Simulation summary

[PBEsol on r2SCAN geometries] Ir (Fm3̄m, cubic), yttrium diffusion by exchange with a vacancy, on Ir's site, paired with a vacancy of Ir (remark: not checked against measurements): 3D migration barrier = 2.62 eV, maximum saddle-point energy of the dopant-moving jumps, with the lowest dopant–vacancy pair as zero = 0.87 eV, solute–vacancy binding enthalpy at 0 K (positive when the pair is bound) = 0.38 eV